First-principles data

Compound  System  Method  Remark  Result
atomic O adsorbed on bare 4H-SiC(11-20)  0.93 adsorbates per nm²  r2SCAN+rVV10  a bond of the surface opens  surface distortion energy 3.35 eV; E$_{int}$ between the deformed adsorbate and surface -8.87 eV; nonlocal vdW term of the adsorption energy -0.12 eV; ΔZPVE upon adsorption 0.10 eV; top harmonic vibrational wavenumber of the adsorbate 713 1/cm
β-phase Si$_3$N$_4$(0001) at coverages of 6.0 NH$_2$ nm⁻² and 6.0 NH nm⁻²  reaction N-SiH2I* + H → N-SiH2* + HI (ligand's removal by a hydrogen atom; following N-H* + SiH2I2 → N-SiH2I* + HI; the grafted Si is bonded to one NH of the surface), 1.50 nm² surface cell  transition-state theory on rev-vdW-DF2//r2SCAN+rVV10  not checked against measurements; the products lie above the transition state; the saddle may be that of another motion  log10 of the rate constant (s⁻¹) for reaction from the adsorbed state at 100 °C 12.0